Crystal, Space group, Case, Functional, Remark, Work function Φ [eV], experimental value
In6Al7, "R-3m, no. 166", "(10-11) surface, d_slab = 4.8 Å", PBEsol, -, 4.26, -
ZrPd3, "I4/mmm, no. 139", "(100) surface, d_slab = 7.9 Å", r²SCAN+rVV10, -, 4.25, -
NbCu2, "I4/mmm, no. 139", "(100) surface, d_slab = 4.1 Å", LDA, -, 4.62, -
RhCo, "P4mm, no. 99", "(110) surface, d_slab = 3.7 Å", PBEsol, -, 4.97, -
AgCoF4, Cmmm, "(010) surface, 7.2 Å film", PBEsol, not the ground state, 6.98, -
CdSbP, C2, "(100) surface, 6.6 Å film", LDA, -, 4.59, -
W2Co, "I4/mcm, no. 140", "(101) surface, d_slab = 5.5 Å", AM05, -, 4.22, -
Pt2Pd2Ni5, "C2/m, no. 12", "(001) surface, d_slab = 11.0 Å", AM05, -, 5.04, -
Ta2Ru, "P4/mmm, no. 123", "(101) surface, d_slab = 12.1 Å", HISS+SOC, -, 4.17, -
HfNb5C4, "C2/m, no. 12", "(100) surface, d_slab = 19.9 Å", PBEsol, -, 4.22, -
alpha-CTa2, P-3m1, "(11-20) surface, 7.7 Å film", PBEsol, -, 3.68, -
Ca2Pd3Sb, "P63/mmc, no. 194", "(10-10) surface, d_slab = 4.8 Å", HSE06, -, 2.92, -
CsVSe3, C2221, "(110) surface, 12.9 Å film", HSE06, -, 4.02, -
PtAu, "Cmmm, no. 65", "(100) surface, d_slab = 8.3 Å", LDA, -, 5.29, -
Co2Pt2NiAl, "C2/m, no. 12", "(010) surface, d_slab = 5.5 Å", HSE06, "doubtful: the cells may be in different spin or electronic states, so their differences needn't come from the stated change", 4.63, -
Ni3CuAl3, "R3m, no. 160", "(11-20) surface, d_slab = 5.3 Å", LDA, -, 4.37, -
ScRu2Bi, -, "thin (110)-oriented layer, ≈9-Å-thick layer", r2SCAN, -, 3.99, -
TiSbTe, "Immm, no. 71", "(001) surface, d_slab = 12.9 Å", HSE06, -, 4.87, -
Sc8RuCu2, "C2/m, no. 12", "(110) surface, d_slab = 4.5 Å", HSE06, -, 2.96, -
Pd2NiSb6, "P-31m, no. 162", "(10-10) surface, d_slab = 11.4 Å", r2SCAN, -, 4.68, -
AuCu2Zn, "I-4m2, no. 119", "(100) surface, d_slab = 9.4 Å", WC, -, 4.64, -
Cu3In, "P63/mmc, no. 194", "(0001) surface, d_slab = 8.6 Å", PBEsol, -, 4.65, -
NiAgZn4, "C2/m, no. 12", "(100) surface, d_slab = 12.9 Å", r²SCAN+rVV10, -, 3.77, -
V2Pt, "I4/mmm, no. 139", "(101) surface, d_slab = 12.9 Å", GAM, -, 4.29, -
NbSn2S4Se2, "C2/m, no. 12", "2D slab, number of layers: 2", TM, -, 5.54, -
Zr4AlAs, P4/mcc, "(101) surface, 8.4 Å film", HSE06, -, 3.52, -
Ru3GeSi2, P4/mmm, "(110) surface, 6.2 Å film", PBEsol, -, 4.94, -
AlSb, Cm, "(010) surface, 8.0 Å film", PBEsol, -, 4.41, "AlSb (zincblende, F-43m): work function = 4.86 eV"
Mg3Au4Zn, "P4/mmm, no. 123", "(110) surface, d_slab = 6.9 Å", r2SCAN, -, 4.21, -
ScV2Ga4, "I4/mmm, no. 139", "(101) surface, d_slab = 12.0 Å", LDA, -, 4.89, -
Mo2C, -, "thin (11-20)-oriented layer, ~10 Å thick, outermost Mo replaced by W", r2SCAN, -, 4.29, -
MgLaSn, "I4/mmm, no. 139", "(100) surface, d_slab = 9.1 Å", HSE06, -, 3.44, -